Simulation summary

CaMgS2 (space group R-3m) by DFT (r2SCAN) → elastic shear modulus 45 GPa, tensile modulus 112 GPa
Na3LiGa4Se6 (space group C2/m), (11-1) surface plane by r2SCAN+rVV10 → surface energy 0.53 J/m^2
Sc4CuAg2 (space group I4/mmm) by DFT (r2SCAN) → calculated density 5.51 g/cm3, energy above the convex hull of competing phases 22 meV per atom, energy of cohesion 3.90 eV atom⁻¹, Fermi-level density of states 0.70 per eV per atom
SnGeO4 (space group I41md) by G0W0 from r2SCAN → calculated smallest vertical QP gap minus fundamental QP gap (G₀W₀ without e–h interaction) 0.00 eV
Zr3N (space group P6322) by DFT (r2SCAN) → calculated density 6.52 g/cm3, energy above the convex hull of competing phases -3 meV per atom, energy of cohesion 6.50 eV atom⁻¹, Fermi-level density of states 0.39 per eV per atom
RbSnF3 (space group R-3) by vdW-DF-cx → ΔH_f -2.55 eV atom⁻¹
BaIn2Sb4 (space group Pnma) by HSE06 with spin-orbit coupling where it matters, averaged at 300 K, over all directions → average hole effective mass (HSE06) 0.32 mₑ
BiInS2 (space group P21/c), no spin by r2SCAN+rVV10 → average volume per atom 26.4 A^3/atom
pyrochlore lutetium hafnate, (110) surface plane by DFT (r2SCAN) → surface energy 1.27 J/m^2
Sc11W12MoO48 (space group P2/m) by r2SCANh → average volume per atom 11.6 A^3/atom
Bi2AlS4Br (space group C2/m) by r2SCAN+D4 → net magnetic moment μ 0.00 μB/atom
Sc2GeS (space group R-3m) by DFT (r2SCAN) → ΔH_f -1.52 eV atom⁻¹
rhombohedral aluminium carbide, (0001) surface plane by DFT (r2SCAN) → surface energy 1.22 J/m^2
LuN (lutetium mononitride) (space group Fm-3m) by DFT (r2SCAN) → calculated density 11.69 g/cm3, energy above the convex hull of competing phases -723 meV per atom, energy of cohesion 6.58 eV atom⁻¹ [experimental value: density 11.6 g/cm³]
Sr2Ca2P3 (space group C2/m) by r2SCAN+rVV10 → bulk modulus 45 GPa
Sr3HgO (space group Pm-3m) by r2SCAN+rVV10 → average volume per atom 27.0 A^3/atom
6R-calcium disilicide, (10-14) surface plane by DFT (r2SCAN) → vacuum work function 4.00 eV
MgZr4O4N (space group I4/m), (310) surface plane by DFT (r2SCAN) → surface energy 1.30 J/m^2
Al31SbN32 (space group P-43m), (110) surface plane by DFT (r2SCAN) → surface energy 2.06 J/m^2
Ho2RuIr3 (space group P63/mmc) by DFT (r2SCAN) (remark: 4f moments left out) → net magnetic moment μ 0.00 μB/atom
In2Te5O13 (space group P-1) by hybrid DFT (HSE06) → calculated bandgap energy 4.14 eV
Na2SrSnSe4 (space group I-42m), (110) surface plane, atoms: as cut by r2SCAN+rVV10 → semilocal IP 3.69 eV, CBM depth below vacuum (semi-local functional) 1.27 eV
thortveitite-type magnesium pyroarsenate (space group C2/m) by an optimally tuned hybrid with spin-orbit coupling → calculated bandgap energy 7.12 eV
Na4SiO4 (tetrasodium orthosilicate) (space group P-1) by DFT (r2SCAN) → elastic shear modulus 35 GPa, tensile modulus 89 GPa